Calculated properties

At the MACE-MPA-0 (machine-learned potential) level, tetragonal Fe₉CoPd₂ in P4/mmm, #123 shows an enthalpy of formation of 0.04 eV per atom. According to PBEsol+D3(BJ), Ga4PAsSb2 in Pm (remark: doubtful: it includes the strain energy of another functional's geometry) has an enthalpy of formation of -0.14 eV per atom. According to RPBE, ScBN2 in R3m (remark: doubtful: it includes the strain energy of another functional's geometry) has an enthalpy of formation of -0.49 eV per atom. At the r2SCAN level, rhombohedral MgCd₄O₅ in R3m, #160 (remark: doubtful: it includes the strain energy of another functional's geometry) shows an enthalpy of formation of -1.48 eV per atom.